Task: estimate the ωB97M-V//ωB97X-D3(BJ) result for the gas-phase dissociative ionization e⁻ + AlCl3(NCMe) → AlCl3⁺ + MeCN + 2 e⁻ (NCMe: acetonitrile) (remark: not checked against measurements).
Answer: thermochemical threshold energy at 0 K 12.60 eV

Task: estimate the PBEsol on HSE06 geometries result for an interstitial Cu atom adjacent to an Al-on-Si substitution in α-quartz silicon(IV) oxide (charge -1, spin 1/2, about C2 symmetry, nucleus: O with 2 Si at 1.62 Å, 4.59 Å from the atom with the most spin, mean of 2 alike) (remark: this charge is never the stable one).
Answer: isotropic ¹⁷O hyperfine coupling a -6.12 MHz, axial ¹⁷O hyperfine coupling b (A∥ = a + 2b) -1.36 MHz, quadrupole coupling eQVzz/h of ¹⁷O -4.72 MHz and net spin on the atom (in its Voronoi cell) 0.009 electrons